Computed values

formula; symmetry; system; functional; remark; result
OH-terminated α-cristobalite SiO2(101) with 4.9 single Si-OH groups per nm²; -; gain peak (mostly the rock of CH3 bonded to C) in the infrared difference spectrum (after less before, reacting groups only, field normal to the surface, 20 cm-1 line width) of the step O-H* + Hf(NEtMe)4 → O-Hf(NEtMe)3* + HNEtMe, supercell cross-section 1.6 nm²; r2SCAN+rVV10; "such values missed their lab check in r2SCAN+rVV10; the product may have lower forms"; harmonic wavenumber 1071 cm-1
trigonal Ni2Al3; P-3m1, No. 164; (10-12) slab, outer planes as cut: AlNi/AlNi/Al/AlNi at depths of 0.0/0.5/1.3/2.0 Å, axes: 4.0 × 4.0 × 4.9 Å; rev-vdW-DF2; not checked against measurements; work function 4.81 eV
YAG (Y3Al5O12); Ia-3d; Mo on Al's site, on the 16a site with 6 O neighbours at a mean 1.92 Å; DD-RSH-CAM; this charge state isn't settled; "distance from the Mo atom to its nearest neighbour, O (charge -3) 2.16 Å; displacement of the Mo atom from the lattice site (charge -3) 0.38 Å"
interstitial H near the interface of amorphous Al2O3 on amorphous InGaZnO4; -; 2.2 Å into the amorphous InGaZnO4 from interface 2, bonded to 1 O at charge +1, bonded to 1 In at charge -1; HSE; "one site in one model; one charge is only metastable; the glass itself may hold the carrier; this method missed its lab check; includes rebonding"; mass-weighted displacement ΔQ between the charge states (+1/-1) 25.6 amu^½ Å
H interstitial in amorphous Ga-Zn-O (Ga:Zn = 5:1); -; charge +1, hydroxyl O bonded to Ga at 1.89 and 1.90 Å, next O at 1.83 Å from H; r²SCAN; "a learned potential made the glass; this method's wavenumbers just missed their lab check"; "harmonic O-H stretch wavenumber 3268 cm-1; O-H bond length 0.991 Å; Bader charge of H 0.64 e"
Si(110) surface with every top-layer atom capped by a single H; -; recoil ejection of H from the surface, T = 0 K, cell area A = 1.25 nm², E_recoil = 3.803 eV, outward and ⊥ surface, outermost H bound to 1 surface Si, single trajectory; r2SCAN molecular dynamics; -; "gain in potential energy (at 2.09 fs) 0.95 eV; gain in potential energy (at 4.69 fs) 2.25 eV; gain in potential energy (at 8.37 fs) 2.99 eV; gain in potential energy (at 13.33 fs) 3.29 eV"
vacancy-compensated 12.5 cation% Y-doped HfO2 in the polar Pca21 structure (3.12% of O sites vacant, dopants grouped on neighbouring cation sites); -; zero stress, Hf28Y4O62 supercell, single domain, axis 1 ∥ long axis, axis 3 ∥ P (fluorite reference); r²SCAN; not checked against measurements; "elastic constant C44 75 GPa; elastic constant C55 59 GPa; elastic constant C66 100 GPa"
Al(CH3CH(CH2)CH3)I2(ads) on gamma-TiAl(110) (Al-terminated); -; -; rev-vdW-DF2; some starts fell apart, so it may be short-lived; "zero-point energy change on adsorption 0 eV; net Bader charge on the adsorbate -1.04 e; work function change on adsorption (one adsorbate per 1.37 nm²) 0.37 eV; highest harmonic wavenumber of the adsorbate 3003 cm-1"
elementary step CH3CH* + O* → CH3C* + OH* on Ni(111); -; -; rev-vdW-DF2; not checked against measurements; reaction energy (each species adsorbed separately) -0.41 eV
gadolinium-doped wurtzite Al0.67Sc0.33N (16.7% of cation sites); -; cell relaxed to zero stress, single Al24Sc16Gd8N48 SQS, lowest-energy polarization inversion path found with no imposed uniformity, 48 f.u.; HSE06 on r2SCAN+rVV10 geometries; not checked against measurements; switching barrier 40.9 meV per formula unit
β-ZrF4(-111); -; ligand transfer F* + SiCl4 → Cl* + SiFCl3, which hands Cl to a top Zr atom (originally bonded to 6 F), 1.80 nm² cell; rev-vdW-DF2//r2SCAN+rVV10; not checked against measurements; "adsorption energy before reaction (negative if bound) -0.39 eV; reaction energy (from the separated reactants to the separated products) -0.19 eV; reaction energy (from the separated reactants to the adsorbed products, before desorption) -0.48 eV; desorption energy of the gaseous product 0.29 eV"
oxidative addition Ni(CO)3(g) + HI(g) → NiHI(CO)3(g); -; -; ωB97M-V//ωB97X-D3(BJ); "this method missed its lab check on transition metals' reaction enthalpies; the path may end in a higher isomer of the product"; "reaction enthalpy at 298 K -23.0 kJ/mol; Gibbs energy of reaction at 100 °C and 1 bar 31.1 kJ/mol; Gibbs energy of reaction at 200 °C and 1 bar 46.0 kJ/mol; Gibbs energy of reaction at 300 °C and 1 bar 61.0 kJ/mol; Gibbs energy of reaction at 400 °C and 1 bar 75.9 kJ/mol"
W(110) with 0.9×10¹⁴ cm⁻² Cl adsorbed on the terrace; -; etch step *WCl4 + *Cl → WCl5(g) (the W is an adatom, and takes Cl from the terrace), 1.13 nm^2 surface supercell; r2SCAN+rVV10; the open-shell product is less sure; zero-point correction to the reaction energy (to the separated products) -0.02 eV
wurtzite AlN with Sc on 8.33% of the cation sites; -; (0001) film at 0% biaxial strain, one quasi-random Al44Sc4N48 cell, uniform polarization reversal through the layered hexagonal structure; LDA; "the same calculation in r2SCAN+rVV10 missed its lab check; real films switch at far lower fields"; "intrinsic coercive field from the path's steepest slope (forward) 32.9 MV/cm; intrinsic coercive field from the path's steepest slope (backward) 32.9 MV/cm"
NiBi3; Pnma; r2SCAN structure, axes b < a < c; PBEsol + Boltzmann transport with a constant relaxation time; "the same calculation in r2SCAN missed its lab check on Hall coefficients for a constant mean free path; without dispersion, so weakly bound layers or chains may lie too far apart; a component's sign depends on the scattering that is assumed; so anisotropic that a polycrystal's value can lie far from the mean"; "ordinary weak-field Hall coefficient at 295 K (negative if electron-like) (field along a) 2.47 ×10⁻¹⁰ m³/C; ordinary weak-field Hall coefficient at 295 K (negative if electron-like) (field along b) -3.61 ×10⁻¹⁰ m³/C; ordinary weak-field Hall coefficient at 295 K (negative if electron-like) (field along c) 2.52 ×10⁻¹⁰ m³/C; ordinary weak-field Hall coefficient at 295 K (negative if electron-like) (averaged over directions) 0.457 ×10⁻¹⁰ m³/C"
a 3-atom W cluster on bare cubic TaN(100), distorted; -; lowest form found, unreacted with the surface; GGA-PBEsol; "the same calculation in r2SCAN+rVV10 missed its lab check; rests on an intact structure that is metastable against reacting with the surface; a soft, vacancy-free slab, unlike the real crystal"; "binding energy per atom against isolated adatoms (positive if bound) 1.41 eV; energy to detach one atom as an isolated adatom 2.08 eV; energy per atom relative to the bulk metal 2.66 eV; binding energy per atom against free atoms (positive if bound) 6.48 eV"